Simulation summary

Compound; System; Functional; Remark; Formation energy of the added H (relative to H2 at 0 K, uncorrected) [eV]
MFM capacitor at V = 0 (film: Pca21 Hf0.5Zr0.5O2 (111), both electrodes: Ru (0001)); 6 cation planes thick, ordered alloy, hcp Ru strained to fit the film, abrupt single-domain model, polarization counted from cubic fluorite, polarized from bottom to top, with one added H atom just under cation plane 6 from the bottom (by its place in the cubic fluorite), one per 45 Å², neutral cell; PBEsol with a finer k-mesh on r²SCAN+rVV10 geometries; not checked against measurements; 0.37